First-principles data

Crystal  Symmetry  Functional  Remark  Result  experiment
Zr4Pd3PtGe4  Pm  MACE-MPA-0 (machine-learned potential)  -  VRH shear modulus G 76.06 GPa; E_VRH 196.2 GPa; highest phonon frequency at q = 0 for the cell used in the calculation 232.3 cm-1; alloy formation enthalpy from the Pnma parent compounds ZrPtGe and ZrPdGe -2.248 meV per atom; Hill-averaged Poisson ratio 0.290; polycrystalline longitudinal sound velocity 5.253 km/s  -
B1 ZnO  -  vdW-DF-C09  doubtful: the differences between the cells may be largely numerical noise or rounding  VRH shear modulus G 60.93 GPa; E_VRH 162.6 GPa; stiffness matrix element C11 266.4 GPa; stiffness matrix element C12 112.4 GPa; stiffness matrix element C44 52.07 GPa  ZnO (P63mc): shear modulus = 47 GPa, Young's modulus = 122 GPa (single crystal)
LaPdZn  Pnma  PET-MAD-S 1.6 (machine-learned potential)  -  VRH shear modulus G 18.74 GPa; E_VRH 51.64 GPa; Hill-averaged Poisson ratio 0.378; polycrystalline longitudinal sound velocity 3.451 km/s; transverse elastic wave velocity in the polycrystal 1.530 km/s; elastic Debye temperature θD 184.9 K  -
MgGaAlSeS2Te  P1  GGA-PBEsol  -  VRH shear modulus G 18.87 GPa; E_VRH 48.40 GPa; highest phonon frequency at q = 0 for the cell used in the calculation 430.0 cm-1; alloy formation enthalpy from the P1 parent compounds MgGaAlSe3Te and MgGaAlS3Te 1.395 meV per atom; Hill-averaged Poisson ratio 0.283; polycrystalline longitudinal sound velocity 4.092 km/s  -
CuAg3Si2Se6  P1  PET-OMat-S (machine-learned potential)  -  VRH shear modulus G 15.16 GPa; E_VRH 41.24 GPa; highest phonon frequency at q = 0 for the cell used in the calculation 423.6 cm-1; alloy formation enthalpy from the Cm parent compounds Cu2SiSe3 and Ag2SiSe3 6.985 meV per atom; Hill-averaged Poisson ratio 0.360; polycrystalline longitudinal sound velocity 3.654 km/s  -
Hg2Mo2Ni3Ir  I4mm  PET-OMat-S (machine-learned potential)  -  VRH shear modulus G 60.26 GPa; E_VRH 161.2 GPa; highest phonon frequency at q = 0 for the cell used in the calculation 229.9 cm-1; alloy formation enthalpy from the P4/mmm parent compounds HgMoIr2 and HgMoNi2 0.705 meV per atom; Hill-averaged Poisson ratio 0.337; polycrystalline longitudinal sound velocity 4.290 km/s  -
In5N2As2Sb  R3m  PET-OMAD-S (machine-learned potential)  -  VRH shear modulus G 21.31 GPa; E_VRH 57.53 GPa; stiffness matrix element C11 90.71 GPa; stiffness matrix element C12 48.32 GPa; stiffness matrix element C13 43.82 GPa; stiffness matrix element C33 126.9 GPa  -
HgInTeI  P3m1  MACE-MPA-0+D3(BJ) (machine-learned potential)  -  VRH shear modulus G 9.25 GPa; E_VRH 23.56 GPa; stiffness matrix element C11 39.61 GPa; stiffness matrix element C12 13.90 GPa; stiffness matrix element C13 9.38 GPa; stiffness matrix element C33 20.82 GPa  -
SrPo  Fm-3m  PBEsol+D3  -  VRH shear modulus G 22.23 GPa; E_VRH 55.67 GPa; stiffness matrix element C11 93.82 GPa; stiffness matrix element C12 9.32 GPa; stiffness matrix element C44 14.02 GPa; Hill-averaged Poisson ratio 0.253  -
ordered Hg0.5Zn0.5Se0.125S0.125Te0.75  P1  Stillinger-Weber (force field)  -  VRH shear modulus G 19.37 GPa; E_VRH 51.79 GPa; highest phonon frequency at q = 0 for the cell used in the calculation 387.2 cm-1; alloy formation enthalpy from the Cm parent compounds Hg2Zn2STe3 and Hg2Zn2SeTe3 -0.025 meV per atom; Hill-averaged Poisson ratio 0.337; polycrystalline longitudinal sound velocity 3.372 km/s  -
AuAg4  R-3m  PET-OMAD-S (machine-learned potential)  -  VRH shear modulus G 39.05 GPa; E_VRH 106.0 GPa; stiffness matrix element C11 184.1 GPa; stiffness matrix element C12 100.1 GPa; stiffness matrix element C13 87.04 GPa; stiffness matrix element C33 193.5 GPa  -
Co3AgCu3  R3m  EAM (force field)  -  VRH shear modulus G 36.81 GPa; E_VRH 101.1 GPa; stiffness matrix element C11 197.8 GPa; stiffness matrix element C12 104.5 GPa; stiffness matrix element C13 87.37 GPa; stiffness matrix element C33 241.2 GPa  -
FePd3Ag  C2/m  PET-OMat-S (machine-learned potential)  -  VRH shear modulus G 41.20 GPa; E_VRH 112.2 GPa; highest phonon frequency at q = 0 for the cell used in the calculation 244.1 cm-1; Hill-averaged Poisson ratio 0.362; polycrystalline longitudinal sound velocity 4.254 km/s; transverse elastic wave velocity in the polycrystal 1.980 km/s  -
NaAgF2  C2/m  GGA-PBEsol  -  VRH shear modulus G 8.29 GPa; E_VRH 23.23 GPa; Hill-averaged Poisson ratio 0.401; polycrystalline longitudinal sound velocity 3.285 km/s; transverse elastic wave velocity in the polycrystal 1.334 km/s  -
Fr2Te3  Cmc2_1  PET-MAD-S 1.6 (machine-learned potential)  -  VRH shear modulus G 5.65 GPa; E_VRH 14.38 GPa; Hill-averaged Poisson ratio 0.273; polycrystalline longitudinal sound velocity 1.775 km/s; transverse elastic wave velocity in the polycrystal 0.992 km/s; elastic Debye temperature θD 90.51 K  -
LaFeAl2O6  R3  GGA-PBEsol  not the ground state  VRH shear modulus G 103.3 GPa; E_VRH 262.8 GPa; stiffness matrix element C11 365.3 GPa; stiffness matrix element C12 136.0 GPa; stiffness matrix element C13 101.3 GPa  -
ordered In0.25Ga0.375Al0.375As  R3m  MACE-MPA-0 (machine-learned potential)  -  VRH shear modulus G 27.87 GPa; E_VRH 73.00 GPa; stiffness matrix element C11 111.3 GPa; stiffness matrix element C12 45.54 GPa; stiffness matrix element C13 35.40 GPa; stiffness matrix element C33 120.3 GPa  -
CuAg3Zn2Sn2S8  P1  GGA-PBEsol  -  VRH shear modulus G 19.32 GPa; E_VRH 52.73 GPa; highest phonon frequency at q = 0 for the cell used in the calculation 353.7 cm-1; alloy formation enthalpy from the Pmc21 parent compounds Cu2ZnSnS4 and Ag2ZnSnS4 3.980 meV per atom; Hill-averaged Poisson ratio 0.365; polycrystalline longitudinal sound velocity 4.321 km/s  -
HfTaSi  Ima2  PET-OMat-S (machine-learned potential)  -  VRH shear modulus G 102.9 GPa; E_VRH 257.0 GPa; Hill-averaged Poisson ratio 0.249; polycrystalline longitudinal sound velocity 4.981 km/s; transverse elastic wave velocity in the polycrystal 2.880 km/s; elastic Debye temperature θD 368.1 K  -
ordered Zr0.5Ti1.5VC3  C2/m  MACE-MPA-0 (machine-learned potential)  -  VRH shear modulus G 177.1 GPa; E_VRH 435.5 GPa; Hill-averaged Poisson ratio 0.230; polycrystalline longitudinal sound velocity 9.553 km/s; transverse elastic wave velocity in the polycrystal 5.659 km/s; elastic Debye temperature θD 859.6 K  -
ordered PbSnS1.5Te0.5  P-1  GGA-PBEsol  doubtful: it relaxed to a cell whose proportions differ from the given one's by over 8%  VRH shear modulus G 28.37 GPa; E_VRH 72.56 GPa; Hill-averaged Poisson ratio 0.279; polycrystalline longitudinal sound velocity 3.659 km/s; transverse elastic wave velocity in the polycrystal 2.027 km/s; elastic Debye temperature θD 226.0 K  -
YTa3N6  P2_1/m  GGA-PBEsol  -  VRH shear modulus G 118.7 GPa; E_VRH 309.1 GPa; Hill-averaged Poisson ratio 0.301  -
In4NPAs2  Pmm2  PET-OMAD-S (machine-learned potential)  -  VRH shear modulus G 30.02 GPa; E_VRH 78.37 GPa; Hill-averaged Poisson ratio 0.305; Vickers hardness (empirical model) 4.533 GPa; polycrystalline longitudinal sound velocity 4.337 km/s; transverse elastic wave velocity in the polycrystal 2.296 km/s  -
HfRhPtIn  I-4m2  MACE-MPA-0 (machine-learned potential)  -  VRH shear modulus G 54.31 GPa; E_VRH 147.7 GPa; stiffness matrix element C11 227.1 GPa; stiffness matrix element C12 122.3 GPa; stiffness matrix element C13 164.6 GPa; stiffness matrix element C33 251.9 GPa  -
FePd3Au  C2/c  EAM (force field)  -  VRH shear modulus G 48.53 GPa; E_VRH 134.0 GPa; Hill-averaged Poisson ratio 0.381; polycrystalline longitudinal sound velocity 4.393 km/s; transverse elastic wave velocity in the polycrystal 1.927 km/s; elastic Debye temperature θD 265.4 K  -
Si2Ge  P4_32_12  GGA-PBEsol  -  VRH shear modulus G 55.65 GPa; E_VRH 132.5 GPa; stiffness matrix element C11 187.6 GPa; stiffness matrix element C12 23.87 GPa; stiffness matrix element C13 34.11 GPa; stiffness matrix element C33 102.7 GPa  -
Ca2AgIn  Pmma  SevenNet-0 (machine-learned potential)  -  VRH shear modulus G 11.58 GPa; E_VRH 31.49 GPa; Hill-averaged Poisson ratio 0.360; polycrystalline longitudinal sound velocity 3.394 km/s; transverse elastic wave velocity in the polycrystal 1.588 km/s; elastic Debye temperature θD 176.6 K  -
FrAgSnF6  P312  HSE06 hybrid DFT  -  VRH shear modulus G 6.31 GPa; E_VRH 17.02 GPa; stiffness matrix element C11 34.16 GPa; stiffness matrix element C12 23.50 GPa; stiffness matrix element C13 11.79 GPa; stiffness matrix element C33 19.92 GPa  -
Ru4SbAs3S4  P1  PET-OMAD-S (machine-learned potential)  -  VRH shear modulus G 94.36 GPa; E_VRH 234.0 GPa; highest phonon frequency at q = 0 for the cell used in the calculation 420.8 cm-1; alloy formation enthalpy from the P21 parent compounds RuAsS and RuSbS 28.00 meV per atom; Hill-averaged Poisson ratio 0.240; polycrystalline longitudinal sound velocity 6.118 km/s  -
ordered Rb0.5Na0.5Mg0.25Cd0.75Bi  Fmm2  PET-MAD-S 1.6 (machine-learned potential)  -  VRH shear modulus G 10.67 GPa; E_VRH 27.04 GPa; highest phonon frequency at q = 0 for the cell used in the calculation 222.2 cm-1; alloy formation enthalpy from the P4mm parent compounds RbNaMg2Bi2 and RbNaCd2Bi2 -3.845 meV per atom; Hill-averaged Poisson ratio 0.267; polycrystalline longitudinal sound velocity 2.408 km/s  -
Mg4In3  P6_3/m  PET-MAD-S 1.6 (machine-learned potential)  -  VRH shear modulus G 9.87 GPa; E_VRH 27.45 GPa; stiffness matrix element C11 62.48 GPa; stiffness matrix element C12 36.43 GPa; stiffness matrix element C13 31.58 GPa; stiffness matrix element C33 56.43 GPa  -
ordered Ba0.2Ca0.8Te0.6Se0.4  Cm  PET-OMAD-S (machine-learned potential)  -  VRH shear modulus G 24.99 GPa; E_VRH 61.89 GPa; highest phonon frequency at q = 0 for the cell used in the calculation 203.7 cm-1; alloy formation enthalpy from the C2/m parent compounds BaCa4Te5 and BaCa4Se5 14.15 meV per atom; Hill-averaged Poisson ratio 0.238; polycrystalline longitudinal sound velocity 4.008 km/s  -